First-principles data

crystal & symmetry & theory & bulk modulus [GPa] \\
\hline
C2 Mg1 Sb2 & P$\bar{3}$m1 & PET-OMat-S (machine-learned potential) & 31 \\